Simulation summary

According to PBEsol ΔSCF on r²SCAN+rVV10 geometries, an N atom (in C8H25N4Zr; bonded to 2 C and Zr; accepting an H bond from O; one of 3 alike) of reacted Zr(NMe2)4 (turned into C8H25N4Zr (with H from the slab, on O)) on β-Si3N4(0001) with 6.0 OH and 6.0 NH per nm² (coverage 0.67 per nm²) (remark: its lab check passed, but had no case like this; the surface is metastable, as it has a lower form; other products may be lower) has a N 1s BE (vs. E_vac of the adsorbate-free surface, one-point calibration to experiment) of 403.50 eV and a N 1s core-level shift with respect to the substrate line of 0.59 eV.

According to RPBE ΔSCF on r²SCAN+rVV10 geometries, an N atom (in F2HN, which has no bond to the surface; bonded to H and 2 F; donating an H bond to N) of reacted NF3 (split into F2HN (with H from the slab, with no bond to the surface) and F (on Ti)) on NH/TiN(111) (1 ML, bulk-continuation N sites) (adsorbate coverage of 1.08 per nm²) (remark: its lab check passed, but had no case like this; an idealized termination; other products may be lower; a charge-transfer final state, so the main line may lie higher) has a N 1s core-level binding energy relative to EF (calibrated against one experimental peak) of 402.23 eV and a N 1s core-level shift with respect to the substrate line of 5.01 eV.